{"compound": "Na2 Ni1 O2 Se2 Sr2", "space_group": "I4/mmm", "method": "PET-OMat-S (machine-learned potential)", "remark": "without LO-TO splitting", "ω_max(Γ) [cm^-1]": 417}
{"compound": "Ca2 N3 Ta1", "space_group": "C2/c", "method": "r2SCAN+D3(BJ)-ATM", "remark": "without LO-TO splitting", "ω_max(Γ) [cm^-1]": 781}